Calculated properties

compound	symmetry	case	theory	remark	result
LaAu4ZnAl2	R-3m	neutral Al-on-Au antisite (4-fold site), 32-atom cell	r²SCAN+SOC	-	density of states within about 0.4 eV of the Fermi level 0.372 states/eV per atom
Co2Ga3	No. 164	mercury-on-gallium substitution (11-fold site), 5.56% Hg substitution	hybrid DFT (HSE06)	-	density of states within about 0.4 eV of the Fermi level 0.546 states/eV per atom
TiPd5Sb	No. 123	neutral titanium-site vacancy, 28-atom simulation cell	r²SCAN+D3(BJ)	-	density of states within about 0.4 eV of the Fermi level 0.335 states/eV per atom
ZrMnGa5	No. 123	lead-on-gallium substitution (12-fold site), site fraction 1/20	SOGGA11	-	density of states within about 0.4 eV of the Fermi level 0.579 states/eV per atom; largest spin moment on one atom 0.000 μB
TaNbW2C3	No. 160	silicon-on-carbon substitution (site 3 of 3), site fraction 1/12	HISS	-	density of states within about 0.4 eV of the Fermi level 0.327 states/eV per atom
Pd2CuSn4	No. 12	-	HSE12s	-	density of states within about 0.4 eV of the Fermi level 0.316 states/eV per atom
V3MoB4	No. 6	-	DFT (LDA)	-	density of states within about 0.4 eV of the Fermi level 0.393 states/eV per atom
hexagonal magnesium diboride	-	silver-on-magnesium substitution, site fraction 1/24	hybrid DFT (HSE06)	-	density of states within about 0.4 eV of the Fermi level 0.176 states/eV per atom
MoVS4	-	neutral vanadium-on-molybdenum antisite defect in a sheet, 36-atom simulation cell	N12	-	density of states within about 0.4 eV of the Fermi level 0.579 states/eV per atom
HfWSi2C4	No. 156	-	v2-sregTM	-	density of states within about 0.4 eV of the Fermi level 0.358 states/eV per atom
Pt4InP	No. 123	neutral platinum-on-indium antisite defect, 24-atom simulation cell	vdW-DF-C09	-	density of states within about 0.4 eV of the Fermi level 0.422 states/eV per atom
Sc2HfIr9	No. 123	copper-on-iridium substitution (site 1 of 4), site fraction 1/18	DFT (r2SCAN)	-	density of states within about 0.4 eV of the Fermi level 0.821 states/eV per atom
LuCuIn	P31m	Sc substituting for Lu, 1 in 9	hybrid DFT (HSE06)	-	density of states within about 0.4 eV of the Fermi level 0.312 states/eV per atom
Ti4ZnN3	No. 194	-	N12	-	density of states within about 0.4 eV of the Fermi level 0.493 states/eV per atom
LaScAl2	No. 225	neutral lanthanum-on-aluminum antisite defect, 64-atom simulation cell	r²SCAN+SOC	-	density of states within about 0.4 eV of the Fermi level 0.495 states/eV per atom
Ir5Co9	No. 156	-	HSE12s	doubtful: the cell isn't fully relaxed	density of states within about 0.4 eV of the Fermi level 0.291 states/eV per atom; spin polarisation near the Fermi level 2.70 %; largest spin moment on one atom 2.583 μB
YPdTl	P31m	-	hybrid DFT (HSE06)	-	density of states within about 0.4 eV of the Fermi level 0.496 states/eV per atom
TiNbMo2Al12	No. 139	neutral aluminum-site vacancy (next to 8 Al and 4 Mo), 32-atom simulation cell	DFT (PBEsol)	-	density of states within about 0.4 eV of the Fermi level 0.258 states/eV per atom
Zr2IrNi3Si4	No. 115	-	SCAN+rVV10	-	density of states within about 0.4 eV of the Fermi level 0.380 states/eV per atom
MgLaCoAl2	No. 123	platinum-on-cobalt substitution, site fraction 1/8	DFT (LDA)	-	density of states within about 0.4 eV of the Fermi level 0.461 states/eV per atom
Ca2AgGa6Sn	No. 115	-	DFT (PBEsol)	-	density of states within about 0.4 eV of the Fermi level 0.259 states/eV per atom
ZnSn2	No. 225	neutral tin-site vacancy, 24-atom simulation cell	r²SCAN+SOC	doubtful	density of states within about 0.4 eV of the Fermi level 0.402 states/eV per atom
La8P3NS3	No. 166	-	HSE12	-	density of states within about 0.4 eV of the Fermi level 0.495 states/eV per atom
2H-NbSe2	P63/mmc	Ta substituting for Nb, 1 in 8	HSE06+D3(BJ)	-	density of states within about 0.4 eV of the Fermi level 0.493 states/eV per atom